Calculated properties

According to GGA-PBE, AuPtSn8 in C222 has an E_form of -0.17 eV per atom.
According to GGA-PBEsol, KBiHf2O6 in Amm2 (at 15 GPa) has a unit-cell edge length a of 8.040 Å, a lattice parameter b of 5.613 Å, a c-axis lattice parameter of 5.675 Å, a calculated density of 9.089 g/cc, a nearest-neighbor distance averaged over all atoms of 2.085 Å and a shortest bond length from Hf to its first coordination sphere of 1.967 Å.
At the GGA-PBE level, Mg10GeBi in C2 (at 4.5 GPa) shows a unit-cell edge length a of 10.65 Å, a lattice parameter b of 5.320 Å, a c-axis lattice parameter of 9.279 Å, a calculated density of 3.479 g/cc, a nearest-neighbor distance averaged over all atoms of 2.998 Å and a shortest bond length from Ge to its first coordination sphere of 2.971 Å.
At the r²SCAN level, AlN8ScY6 in R-3m shows an atomic volume of 13.5 Å3/atom.
At the GGA-PBE level, CrTaO4 in Cmmm (remark: without LO-TO splitting) shows an ω_max(Γ) of 758 cm⁻¹.
According to LAK, ordered Ta0.5Nb0.5O2 in Cmmm has a density of states N(E) averaged over approximately E_F ± 0.2 eV of 0.461 states/eV per atom.
At the MS2 level, Al2Ga2N5Sc in R3m shows an atomic volume of 11.5 Å3/atom.
At the GGA-PBEsol level, Ga2Al3NAs4 in I-4m2 shows a hole conductivity effective mass (directional harmonic mean) of 0.133 mₑ.
According to r²SCAN, ordered Sn0.25Si0.75C in P-43m (-0.8% axial strain in the [111] direction) has an electron band mass of 0.51 mₑ.
At the GGA-PBEsol level, Ca3In in Fm-3m (+0.75% biaxial strain parallel to (111)) shows an atomic volume of 31.6 Å3/atom.
According to rVV10, Cu2NiSe3 in P-6m2 (external pressure of 6 GPa) (remark: doubtful) has a net magnetic moment μ of 0.08 μB per atom.
At the WC level, Ag3InO2 in Pmma (remark: doubtful: it includes the strain energy of another functional's geometry) shows an E_form of -0.14 eV per atom.
At the GGA-PBEsol level, NiRuSn8 in I-4c2 shows an atomic volume of 22.3 Å3/atom.
At the LDA level, Ge2InScTe5 in P-3m1 shows an atomic volume of 27.5 Å3/atom.
According to GGA-PBE, Ge2NiPd in P2_1/m ((001)-plane biaxial strain: +1%, cell clamped out of plane) has a nearest-neighbor distance averaged over all atoms of 2.432 Å, a shortest bond length from Ni to its first coordination sphere of 2.370 Å and a longest Ni bond length in the first coordination shell of 2.952 Å.
According to GGA-PBEsol, AlNbO6Pb2 in P4/mmm ((110)-plane biaxial strain: +3.6%, cell clamped out of plane) has an E_strain of 36.98 meV atom⁻¹ and a half-trace of the in-plane stress tensor (compression negative) of 12.89 GPa.
According to SevenNet-0 (machine-learned potential), LiAuF6 (lithium hexafluoroaurate) in R-3 (-0.8% biaxial strain parallel to (0001)) has an E_strain of 0.138 meV atom⁻¹ and a half-trace of the in-plane stress tensor (compression negative) of -0.212 GPa.
At the rVV10 level, S2Te2WZr in P3m1 shows a calculated density of 6.709 g/cc, a nearest-neighbor distance averaged over all atoms of 2.635 Å, a unit-cell edge length a of 3.572 Å, a c-axis lattice parameter of 13.31 Å and a mean distance d_avg of the 6 nearest atoms from the Zr site of 2.740 Å.
According to GGA-PBEsol, InSn in P63/mmc (remark: doubtful: the k-mesh, or the interpolation on it, may be too coarse) has a density of states N(E) averaged over approximately E_F ± 0.2 eV of 0.546 states/eV per atom and an average Fermi velocity of 10.82 10⁵ m/s.
At the GGA-PBEsol level, AsGa2InSb2 in P3m1 (+1% biaxial strain parallel to (11-20)) shows an out-of-plane strain ε_⊥ for the (11-20) orientation of -0.755 %.
According to AM05, FePt3 in P4/mmm has a density of states N(E) averaged over approximately E_F ± 0.4 eV of 0.952 states/eV per atom and a largest single-site spin moment (m_max) of 3.216 μB. Experiment gives FePt3 (Cu3Au type, Pm-3m) an ordered moment of 3.3 μB (for Fe, atomically ordered, neutron diffraction).
At the GGA-PBE level, AlAsLaP in Pmm2 shows a calculated band gap E_g of 0.36 eV.
At the GGA-PBEsol level, ordered Cd0.5Hg0.5Te in P-4m2 (external pressure of 3 GPa) shows a unit-cell edge length a of 4.512 Å, a c-axis lattice parameter of 6.354 Å, a calculated density of 7.292 g/cc, a nearest-neighbor distance averaged over all atoms of 2.757 Å, a shortest bond length from Hg to its first coordination sphere of 2.765 Å and a longest Hg bond length in the first coordination shell of 2.765 Å.
According to GGA-PBE, InN4ScY2 in I4/mmm (+1% biaxial strain parallel to (110)) has a unit-cell edge length a of 4.779 Å, a c-axis lattice parameter of 9.685 Å, a calculated density of 5.909 g/cc, a nearest-neighbor distance averaged over all atoms of 2.340 Å, a shortest bond length from In to its first coordination sphere of 2.390 Å and a longest In bond length in the first coordination shell of 2.589 Å.
At the PET-MAD-S 1.6 (machine-learned potential) level, a sheet of PtSe2 (-1.5% biaxial strain in its plane) (remark: without LO-TO splitting) shows an ω_max(Γ) of 223 cm⁻¹.
At the GGA-PBEsol level, AgGaSeTe in P4mm shows an E_form of 0.06 eV per atom.
According to SevenNet-l3i5 (machine-learned potential), Bh CoPt in P-6m2 has a C44 of 59.29 GPa.
According to r²SCAN, LaGe2 (lanthanum digermanide) in I4/mmm has an atomic volume of 27.2 Å3/atom.
According to rVV10, Bi4GeTe7 in P-3m1 (remark: without LO-TO splitting) has an ω_max(Γ) of 138 cm⁻¹.
At the LDA level, AgCuAl in R3m shows an average Fermi velocity of 9.599 10⁵ m/s.
At the GGA-PBEsol level, Nb5P6 in P6_3/mcm shows a density of states N(E) averaged over approximately E_F ± 0.4 eV of 0.474 states/eV per atom.
According to AM05, CMoNTi in P3m1 (+0.5% axial strain in the [1-100] direction) has a density of states N(E) averaged over approximately E_F ± 0.2 eV of 0.359 states/eV per atom, an E_strain of 0.392 meV atom⁻¹ and a uniaxial stress σ (positive in tension) of 2.476 GPa.